DFT results

- hydroxylated wurtzite ZnO(10-10), with 3.0 terminal OH, 3.0 bridging OH and 3.0 H2O per nm², etch step *Zn + *OH + HF(g) → *Zn-F + H2O(g) (HF turning OH into H2O), 1.34 nm² cell: r2SCAN+rVV10 Zn-F distance at the transition state (a bond that the reaction forms) 2.56 Å, O-H distance at the transition state (a bond that the reaction forms) 1.08 Å, scissile F–H bond length in the transition structure 1.29 angstrom, scissile O–Zn bond length in the transition structure 2.06 angstrom